DFT results

Task: estimate the r2SCAN molecular dynamics result for one impact of a neutral 5 eV H atom on pristine Si$_{0.5}$Ge$_{0.5}$(100) in the p(2×2) asymmetric-dimer configuration (0° off-normal, 0 K slab, initial line of flight 0.80 Å from Ge in the top layer and 1.81 Å from Ge at z = 1.5 Å, depth z positive into the slab from the outermost host atom) (remark: one trajectory, not a mean).
Answer: gain in potential energy (at 0.3 fs) -0.09 eV, gain in potential energy (at 2.3 fs) -0.29 eV, gain in potential energy (at 4.2 fs) -1.26 eV, gain in potential energy (at 6 fs) -1.82 eV, gain in potential energy (at 7.7 fs) 2.45 eV and gain in potential energy (at 8.4 fs) 0.87 eV